Crystal & Symmetry & Case & Method & Remark & ²⁹Si isotropic hf coupling (A_xx + A_yy + A_zz)/3 [MHz] & ²⁹Si anisotropic HFCC A_aniso (A∥ = A_iso + 2A_aniso) [MHz] \\
\hline
4H-SiC & - & complex formed by vanadium at the Si position and a H interstitial defect, 4H polytype, charge -2, spin 1, on the quasi-cubic site of Si, about Cs symmetry, nucleus: Si with 4 C at 1.83 to 1.90 Å, 3.16 Å from the atom with the most spin, mean of 3 alike & DD-PBE0 on HSE06 geometries & the isotropic part lacks core polarization & -16.7 & -0.64 \\
diamond cubic Si & Fd-3m & Au on Si's site next to interstitial Mn, charge -1, spin 5/2, about C3v symmetry, nucleus: Si with 3 Si at 2.32 Å and 1 Au at 2.33 Å, 4.84 Å from the atom with the most spin & hybrid DFT (HSE06) & sensitive to the k-mesh; the isotropic part lacks core polarization & 4.16 & 0.13 \\
alpha-quartz SiO2 & - & Tc at the Si position (TcSi), charge +1, spin 1, about C2 symmetry, nucleus: Si with 4 O at 1.59 to 1.67 Å, 3.21 Å from the atom with the most spin, mean of 2 alike & hybrid DFT (HSE06) & the isotropic part lacks core polarization & -7.45 & -1.05 \\
sapphire (Al2O3) & - & Hf–Si complex (HfAl–SiAl), charge +1, spin 1/2, about C3 symmetry, nucleus: Si with 3 O at 1.68 Å, part of the defect and with the most spin & hybrid DFT (HSE06) & this charge is never the stable one; the isotropic part lacks core polarization & -1336 & -48.6 \\
β-Si3N4 & P63/m & B on Si's site next to Mg on Si's site, charge 0, spin 1/2, about C1 symmetry, nucleus: Si with 4 N at 1.70 to 1.85 Å, 1.85 Å from the atom with the most spin & PBEsol on HSE06 geometries & the isotropic part lacks core polarization & 18.3 & 0.54 \\
Si2N2O & Cmc21 & Cr at the Si position (CrSi), charge 0, spin 1, about C1 symmetry, nucleus: Si with 1 O at 1.62 Å and 3 N at 1.72 Å, 3.06 Å from the atom with the most spin & PBEsol on HSE06 geometries & the isotropic part lacks core polarization & -15.1 & -1.24 \\
zinc-blende Si0.5Ge0.5 & F-43m & Cr at the Si position (CrSi), an ordered alloy, charge 0, spin 1, about Td symmetry, nucleus: Si with 4 Ge at 2.40 Å, 6.79 Å from the atom with the most spin, mean of 12 alike & hybrid DFT (HSE06) & may be spin-contaminated; the isotropic part lacks core polarization & -0.94 & 0.06 \\